DFT results

With HSE06, we obtain for the Zn3Te2Se(010) surface (Cc) (Zn2TeSe termination above Zn, from the bulk band edges) an electron affinity χ of 3.5 eV.

Calculations on a missing Se atom in KLi2AsSe4 (I-42m) (in the growth that favours it most) with r2SCAN+rVV10 with HSE06 band edges (remark: further charges may be stable) yield a ΔH_f (E_F = E_VBM + E_g/2) of 0.74 eV.

With r2SCAN, we obtain for the Rb2BeF4(100) surface (Pnma) (Rb termination above F) a specific surface energy of 0.3 J/m^2.

Calculations on the Ce4NS3Cl3(100) surface (Cmc21) (Cl (out of CeSCl) termination above CeS (out of CeSCl) and Ce2NSCl) with r2SCAN yield an outward relaxation of surface Cl atoms relative to the slab center of -0.13 Å.